Q: What does r²SCAN+rVV10 give for the reaction Si-O + CH3OH → Si-OCH3 + H-O of one molecule with one Si-O bond in a-SiO$_{2}$ (single typical site: bond length 1.63 Å, Si under attack with 4 O neighbors, departing O with 2 Si neighbors and a bond angle of 126°) (remark: not checked against measurements; a learned potential made the glass)?
A: The energy of the molecular precursor state relative to the gas-phase molecule plus the empty glass is 0.08 eV.

Task: estimate the r²SCAN on r²SCAN+rVV10 geometries result for the reaction Si-O + HCl → Si-Cl + H-O of one molecule with one Si-O bond in fluorinated silicate glass (SiOF) containing 7 at.% F (Si$_{36}$F$_{8}$O$_{68}$ cell) (single typical site: bond length 1.6 Å, Si under attack with 3 O and 1 F neighbors, departing O with 2 Si neighbors and a bond angle of 136°) (remark: not checked against measurements; the glass is a bond-switching model).
Answer: energy of the molecular precursor state relative to the gas-phase molecule plus the empty glass 1.10 eV

Q: What does PBE0-D3(BJ) on r²SCAN+rVV10 geometries give for the reaction Si-C + HF → Si-F + H-C of one molecule with one Si-C bond in hydrogenated amorphous silicon carbon nitride (SiCN:H) with 39 at.% H (model composition Si$_{36}$N$_{22}$C$_{28}$H$_{54}$) (for one 1.92 Å Si–C bond selected for low transition-state energy, attacked Si coordinated by 2 N and 2 C, leaving C by 1 H and 3 Si, at 93°, 102° and 146° to the breaking bond) (remark: not checked against measurements; the glass is a bond-switching model)?
A: The energy of the molecular precursor state relative to the gas-phase molecule plus the empty glass is -0.31 eV.

Q: What does r²SCAN+rVV10 give for the reaction Si-O + CH3OH → Si-OCH3 + H-O of one molecule with one Si-O bond in Si$_{27}$C$_{18}$O$_{45}$H$_{54}$ model of organosilicate glass (SiCOH) with a methyl-to-silicon ratio of 2:3 (single typical site: bond length 1.62 Å, Si under attack with 4 O neighbors, departing O with 2 Si neighbors and a bond angle of 145°) (remark: not checked against measurements; the glass is a bond-switching model)?
A: The energy of the molecular precursor state relative to the gas-phase molecule plus the empty glass is -0.58 eV.

Q: What does rev-vdW-DF2 on r²SCAN+rVV10 geometries give for the reaction Si-C + H2O → Si-OH + H-C of one molecule with one Si-C bond in amorphous SiOCN containing 11 atomic percent hydrogen (modeled as Si$_{40}$O$_{40}$N$_{18}$C$_{10}$H$_{14}$) (single representative site, bond length 1.88 Å, nearest neighbors 2 O, 1 N and 1 C for the attacked Si and 2 H and 2 Si for the leaving C, whose other bonds lie at 106°, 106° and 129° to the breaking bond) (remark: not checked against measurements; the glass is a bond-switching model)?
A: The energy of the molecular precursor state relative to the gas-phase molecule plus the empty glass is -0.33 eV.

Q: What does r²SCAN on r²SCAN+rVV10 geometries give for the reaction Ti-O + H2O → Ti-OH + H-O of one molecule with one Ti-O bond in a-TiO$_{2}$ (attack at the Ti of one TiO6 unit, 2.02 Å bond taken as typical, leaving O shared by 3 Ti at 101° and 138° to this bond) (remark: not checked against measurements; a learned potential made the glass; other bonds change too; the search is unsure in glasses with a metal)?
A: The energy of the molecular precursor state relative to the gas-phase molecule plus the empty glass is 1.23 eV.

Q: What does rev-vdW-DF2 on r²SCAN+rVV10 geometries give for the reaction Si-H + H2O → Si-OH + H2 of one molecule with one Si-H bond in hydrogenated amorphous silicon nitride (SiN:H) with 20% H (modelled as Si44N62H26) (at one 1.47 Å bond picked as typical, with the attacked Si bonded to 1 H and 3 N, and the leaving H to 1 Si) (remark: not checked against measurements; the glass is a bond-switching model)?
A: The energy of the molecular precursor state relative to the gas-phase molecule plus the empty glass is -0.73 eV.

Q: What does r²SCAN on r²SCAN+rVV10 geometries give for the reaction Si-O + HF → Si-F + H-O of one molecule with one Si-O bond in SiO$_{2}$ (amorphous, Si:OH = 6:1, model formula Si$_{36}$O$_{75}$H$_{6}$) (one scissile bond of 1.61 Å selected for a low-lying transition state, with 4 O around the target Si and 2 Si around the leaving O, whose other bond is at 130° to it) (remark: not checked against measurements; the glass is a bond-switching model)?
A: The energy of the molecular precursor state relative to the gas-phase molecule plus the empty glass is -0.39 eV.